First-principles data

With HISS, we obtain for H_i near SiO2/4H-SiC on the polar (0001) and (0001̄) faces (model 3) (0.1 Å into the amorphous SiO2 from interface 2, the C face, (000-1), of 4H-SiC against SiO2, bonded to 1 C at charge +1, bonded to 1 Si at charge -1) (remark: one site in one model; a metastable level in HSE06; the same calculation in HSE06 missed its lab check) an ε(+1/0) − E_VBM, 4H-SiC of 3.32 eV.